When SrLaOs2Ir2Si4 (space group P4mm) is calculated with r²SCAN, the enthalpy of formation is -0.77 eV atom⁻¹.
We ran HSE on Mg14CdZnO16 (space group P4/mmm) and found that its enthalpy of formation is -2.57 eV atom⁻¹.
We ran r2SCAN+U+rVV10 on WOF6 (space group Cm, No. 8) and found that its enthalpy of formation is -2.14 eV atom⁻¹.
When FeTe2 (space group Pa-3, No. 205) is calculated with r²SCAN, the enthalpy of formation is -0.04 eV atom⁻¹. When FeTe2 (ε, Pnnm) is measured, the formation enthalpy is -17.3 kcal/mol (298 K).
We ran rev-vdW-DF2 on Na2N (space group Immm, No. 71) and found that its enthalpy of formation is -0.02 eV atom⁻¹.
When ZrSn2O6 (space group Cmmm) is calculated with r²SCAN, the enthalpy of formation is -2.47 eV atom⁻¹.
We ran r2SCAN+rVV10 on Mg3VS4 (space group I4/mmm, No. 139) and found that its enthalpy of formation is -1.57 eV atom⁻¹.
When BNH (space group C2/m) is calculated with r2SCAN+rVV10, the enthalpy of formation is -0.83 eV atom⁻¹.
We ran r²SCAN on Nb5TcNi2B6 (space group Cm, No. 8) and found that its enthalpy of formation is -0.69 eV atom⁻¹.
When BeBCN3 (space group P63/m) is calculated with r²SCAN, the enthalpy of formation is -0.87 eV atom⁻¹.
When pyrite-type NiAs2 (space group Pa-3) is calculated with r²SCAN, the enthalpy of formation is -0.26 eV atom⁻¹.
When ZnIn2SnP4 (space group I-42m) is calculated with r2SCAN+rVV10, the enthalpy of formation is -0.30 eV atom⁻¹.
We ran r²SCAN on L11 PtAg (space group R-3m, No. 166) and found that its enthalpy of formation is -0.08 eV atom⁻¹.
When Ga2Ge3Se (space group I-4m2) is calculated with r2SCAN+rVV10, the enthalpy of formation is -0.21 eV atom⁻¹.
When GaAl3O6 (space group Ia-3, No. 206) is calculated with HSE, the enthalpy of formation is -2.80 eV atom⁻¹.
We ran r²SCAN on Cu3Ag3PbSn3Si6P12 (space group R3m, No. 160) and found that its enthalpy of formation is -0.14 eV atom⁻¹.
When La3CI6 (space group P-1, No. 2) is calculated with r²SCAN, the enthalpy of formation is -1.57 eV atom⁻¹.
We ran r²SCAN on V2CAs MAX phase and found that its enthalpy of formation is -0.62 eV atom⁻¹.
When GaGe3PS6 (space group R3m, No. 160) is calculated with HSEsol, the enthalpy of formation is -0.37 eV atom⁻¹.
We ran r2SCAN+rVV10 on CdGa2SnSb4 (space group I-4, No. 82) and found that its enthalpy of formation is -0.12 eV atom⁻¹.
We ran r²SCAN on AlSiAsO5 (space group C2/m, No. 12) and found that its enthalpy of formation is -2.50 eV atom⁻¹.
When Ge4Si5O18 (space group C2/c, No. 15) is calculated with r²SCAN, the enthalpy of formation is -2.45 eV atom⁻¹.
We ran r2SCAN+rVV10 on Cu4Se3S (space group P63/mmc, No. 194) and found that its enthalpy of formation is -0.21 eV atom⁻¹.
When Pb7Bi4Te13 (space group P-1) is calculated with r2SCAN+rVV10, the enthalpy of formation is -0.36 eV atom⁻¹.
We ran r²SCAN on LiCr2Te4 (space group Fd-3m, No. 227) and found that its enthalpy of formation is -0.57 eV atom⁻¹.
We ran r²SCAN on Li3Mg2Pt3CdBi3 (space group I-4m2) and found that its enthalpy of formation is -0.44 eV atom⁻¹.
When Sc2ZnB6 (space group Cmmm, No. 65) is calculated with r²SCAN, the enthalpy of formation is -0.54 eV atom⁻¹.
When PbHg3Au8O16 (space group P-4, No. 81) is calculated with r2SCAN+rVV10, the enthalpy of formation is -0.41 eV atom⁻¹.
We ran r²SCAN on Sc3Ti4N8 (space group R-3m, No. 166) and found that its enthalpy of formation is -1.88 eV atom⁻¹.
We ran r²SCAN on Re14RuOs (space group P-6m2, No. 187) and found that its enthalpy of formation is -0.03 eV atom⁻¹.
When NbB4 (space group P63/mmc) is calculated with GGA-PBEsol, the enthalpy of formation is -0.25 eV atom⁻¹.
When ZnGa2SnAs4 (space group I-42m, No. 121) is calculated with HSE06+D3, the enthalpy of formation is -0.31 eV atom⁻¹.